First-principles data

When CsAlAs2SeS4 (space group P1) is calculated with r²SCAN, the volume per atom is 29 Å3/atom.

We ran r²SCAN on Mn4NiSn4 (space group P4/mcc) and found that its magnetic moment per atom is 0.0 μB/atom.

When LaReOsSi2 (space group I-4m2) is calculated with r²SCAN, the mass per unit volume is 10.43 g/cm^3, the energy relative to the most stable decomposition products is 86 meV/atom, the cohesive energy per atom is 6.37 eV per atom and the density of states at the Fermi energy is 0.79 per eV per atom.

We ran HSE06 on SrTaOF5 (space group Pmmn) and found that its computed direct gap Eg^dir is 6.16 eV and its computed Eg^SOC is 6.07 eV.

We ran r²SCAN+rVV10 on the Mg3In4 (21-34) surface (space group R-3) and found that its surface energy σ is 0.6 J m-2.

We ran r²SCAN on Ti4VAl10Ge5 (space group I4/m) and found that its E_form is -0.3 eV per atom.

We ran r²SCAN+rVV10 on Ta8PdCu (space group P4/m) (no spin) and found that its E_form is 0.0 eV per atom.

When inverse spinel magnesium indium oxide (space group Imma) is calculated with DD-RSH-CAM with spin-orbit coupling, the computed band gap is 4.2 eV.

We ran r²SCAN on BaSc3Ru2Ge (space group P4/nmm) and found that its area-averaged γ of the equilibrium crystal shape (ECS) is 0.54 J m-2, its area fraction of the dominant facet family in the Wulff shape is 73 %, its flatness of the Wulff construction is 5.11, its elongation of the equilibrium morphology is 1, its sphericity Ψ of the equilibrium particle shape is 0.61 and its formation energy of a 5-nanometer particle is -0.539 eV per atom.

When Sr9Mg4Sb9 (space group Pbam) is calculated with r²SCAN, the E_form is -1.1 eV per atom.

When the (120) surface of La6Cu5Sb8 (space group P2221) is calculated with r²SCAN, the surface energy σ is 0.9 J m-2.

When ZnHPTeO6 (space group P21) is calculated with r²SCAN+D4, the modulus of rigidity (G) is 27 GPa and the elastic modulus (E) is 69 GPa.

When Sc4TcPt11 (space group I4/mmm) is calculated with r²SCAN, the mass per unit volume is 15.94 g/cm^3, the energy relative to the most stable decomposition products is 61 meV/atom, the cohesive energy per atom is 6.32 eV per atom and the density of states at the Fermi energy is 0.48 per eV per atom.

When Zr6Co16Ge7 (space group Fm-3m) is calculated with r²SCAN, the volume per atom is 13 Å3/atom.

We ran r²SCAN+rVV10 on AgAlTeSe (space group I212121) and found that its modulus of rigidity (G) is 16 GPa and its elastic modulus (E) is 44 GPa.

We ran HSE06 on Ca7Mg10Al16Te40 (space group R3) and found that its computed direct gap Eg^dir is 2.36 eV.

We ran r²SCAN on the (100) facet of molybdenum dioxide (MoO2) (space group Pnma) and found that its Ead (intact H2, r2SCAN) is -0.25 eV.

We ran r²SCAN on MgPa2O6 (space group P-31m) and found that its E_form is -3.4 eV per atom.

We ran band alignment (HSE06, as a correction to r²SCAN+rVV10) on the Ga(OH)2F (100) surface (space group P212121) (against: InP) (remark: about 0.6 eV less on a face of like energy) and found that its conduction-band discontinuity with respect to InP (HSE06 hybrid functional, lowest-energy surface) is 0.74 eV and its minimum band offset relative to InP (HSE06) is 0.74 eV.

We ran r²SCAN on Ba2Zr7O16 (space group P-31c) and found that its volume per atom is 13 Å3/atom.

When the FeCo2Si3 (001) surface (space group Pnma) is calculated with r²SCAN, the vacuum work function is 4.6 eV.

We ran r²SCAN on Au2Ge5 (space group Pmma) and found that its magnetic moment per atom is 0.0 μB/atom.

We ran r²SCAN on NiIr2Sn3 (space group Cmmm) and found that its mass per unit volume is 11.67 g/cm^3, its energy relative to the most stable decomposition products is 49 meV/atom, its cohesive energy per atom is 4.99 eV per atom and its density of states at the Fermi energy is 0.32 per eV per atom.

We ran r²SCAN+rVV10 on MgCdSb4SiBr8 (space group Cm) and found that its modulus of rigidity (G) is 9 GPa and its elastic modulus (E) is 22 GPa.

When CdInSbTe (space group R3m) is calculated with HSE06+D3, the computed band gap is 1.0 eV.

When GdGa18B5N24 (space group P1) is calculated with r²SCAN, the E_form is -0.6 eV per atom.

When MnGaN2 (space group I-42d) is calculated with r²SCAN (remark: the magnetic order is undecided), the site magnetic moment (max.) is 3.09 Bohr magnetons and the net magnetization is 0.00 T.

When Zn2PdRe2TeO14 (space group P-31c) is calculated with r²SCAN+rVV10, the volume per atom is 13 Å3/atom.

We ran r²SCAN, against HSE06's band edges on interstitial Ru in Sr2CaO3 (space group Fddd) and found that its donor ionisation energy (EC − ED) is 1.44 eV, its deepest defect level measured from the nearest band edge is 2.40 eV and its acceptor CTL w.r.t. VBM is 3.91 eV.

When the MgZn4O5 (010) surface (space group Pna21) is calculated with r²SCAN, the surface energy σ is 1.2 J m-2.

We ran r²SCANh on Mg3AsN (space group Imma) and found that its computed Eg^SOC is 2.46 eV, its mass per unit volume is 3.63 g/cm^3 and its energy relative to the most stable decomposition products is -38 meV/atom.

We ran HSE06 on rhenium ditelluride (ReTe2) (space group P-1) and found that its computed direct gap Eg^dir is 1.27 eV.